First-principles data

## α-cristobalite SiO2(101) slab bearing 4.9 single silanols (≡Si-OH) per square nanometer of surface, band of the O-H stretch of OH bonded to Hf and Si (one mode per cell) at the reacting site before the step Hf-O-H* + SiH3(NiPr2) → Hf-O-SiH3* + HNiPr2 (earlier: HfCl4 binds at O-H and loses Cl as HCl, then H2O replaces the grafted group's Cl with OH, releasing HCl (three times)), 1.6 nm² cell
DFT-PBEsol results
mean length of the stretching bonds: 0.982 Å

## Si3N4(0001) (β phase, clean surface), band of the C-C stretch of CH3 bonded to C (mixed with the rock of CH3 bonded to C; the lower in wavenumber of 2 such; one mode per cell) at the reacting site after the step Hf(NEtMe)4 → Hf(NEtMe)3* + NEtMe*, 1.5 nm² cell
r2SCAN+rVV10 results
remark: the product may have lower forms
mean length of the stretching bonds: 1.527 Å
Cartesian force constant between the bond's two atoms (along the bond): 17.4 eV/Å²
share of the named motion in the band: 23 %

## clean Si(001)-2×1, band of the antisymmetric Si-Cl stretch of Cl bonded to Si (one mode per cell) at the reacting site after the step SiCl2(g) → SiCl2* (at the two atoms of one dimer (bare Si and bare Si)), 2.4 nm² cell
DFT-PBEsol results
remark: the product may have lower forms
mean length of the stretching bonds: 2.056 Å

## adsorbate-free α-Al2O3(0001), band of the antisymmetric N-C stretch of CH3 bonded to N (mixed with the skeletal bend at Al bonded to N and three O; one mode per cell) at the reacting site after the step SiMe3(NMe2) → SiMe3* + NMe2*, 1.4 nm² cell
r2SCAN+rVV10 results
remark: the product may have lower forms
mean length of the stretching bonds: 1.445 Å
Cartesian force constant between the bond's two atoms (along the bond): 20.7 eV/Å²
share of the named motion in the band: 63 %